tetragonal NbW2Ge2Si4 [I4mm], (110) face, 6.9 Å film / BLYP / vacuum work function: 3.73 eV
rhombohedral intermetallic Fe3Co3Ni [R3m], (11-20) face, 6.2 Å film / GGA-PBEsol / vacuum work function: 4.38 eV
HfPdSb [Pnma], (010) surface, 8.7 Å film / HSE / vacuum work function: 4.16 eV
Ce2S3 (cerium sulfide), film, in (001) orientation,, about 8 Å thick / GGA-PBEsol / vacuum work function: 3.66 eV